Simulation summary

[PBEsol] Cd3S2Se (P-3m1): DOS at EF = 0.115 states/eV per atom
[r²SCAN] HfZrSe4 (hafnium zirconium selenide) (R-3m): DOS at EF = 0.168 states/eV per atom
[rVV10] Re2S3Se (P3m1): DOS at EF = 0.848 states/eV per atom, spin polarisation near the Fermi level = 26.65 %, largest on-site spin moment = 0.241 Bohr magnetons
[rev-vdW-DF2] Sn2NbS3Se3 (P3m1): DOS at EF = 0.330 states/eV per atom